DFT results

hydroxylated hexagonal La2O3(0001), with 10.0 OH per nm², Si atom (in C3H9Si; bonded to 3 C, and to O of the surface) of reacted SiMe3Cl (split into C3H9Si (on O) and Cl (on La)), coverage 0.83 per nm² | r2SCAN+rVV10 (remark: one of several forms of this termination; the surface is metastable, as it has a lower form; other products may be lower) | bond distance R(Si–C) 1.88 Å | adsorbate–surface Si–O bond length 1.63 Å | height relative to the topmost heavy atom of the surface before adsorption 1.5 Å